{"compound": "Al3 La12 Mg1", "space_group": "P4/mmm, tetragonal", "system": "neutral Mg_{La} (site 1 of 5), 32-atom cell, μi = μi(pure element)", "method": "GGA-PBEsol", "formation energy [eV]": -0.12}
{"compound": "covellite CuS", "space_group": "P6_3/mmc, hexagonal", "system": "neutral V_{Cu} (3-fold site), 36-atom supercell, S-rich conditions", "method": "AM05", "remark": "doubtful: it includes the strain energy of another functional's geometry", "formation energy [eV]": 0.49}
{"compound": "Al3 Ir2 Rh1", "space_group": "P4/mmm, tetragonal", "system": "neutral V_{Rh}, 24-atom cell, μi = μi(pure element)", "method": "rev-vdW-DF2", "remark": "doubtful: it includes the strain energy of another functional's geometry", "formation energy [eV]": 2.04}
{"compound": "Cr1 La2 O6 Zn1", "space_group": "R-3, rhombohedral", "system": "neutral V_{Cr}, 40-atom cell, μi = μi(pure element)", "method": "r²SCAN", "remark": "doubtful", "formation energy [eV]": 8.87}
{"compound": "Al1 As2 B1", "space_group": "P1, triclinic", "system": "neutral H_{i}, 24-atom cell, μi = μi(pure element)", "method": "SevenNet-0 (machine-learned potential)", "formation energy [eV]": 0.55}
{"compound": "In2AlPAs2", "space_group": "I-4m2", "system": "neutral As-on-P antisite, 30-atom cell, from the pure elements", "method": "r²SCAN", "formation energy [eV]": -0.01}
{"compound": "Pd1 Se6 Ta2", "space_group": "C2/m, monoclinic", "system": "neutral V_{Se} (site 2 of 3), 27-atom cell, μi = μi(pure element)", "method": "LDA", "remark": "doubtful: it includes the strain energy of another functional's geometry", "formation energy [eV]": 2.57}
{"compound": "As2 Bi1 La6 P3", "space_group": "P-1, triclinic", "system": "neutral V_{As}, 36-atom cell, μi = μi(pure element)", "method": "GGA-PBEsol", "formation energy [eV]": 2.75}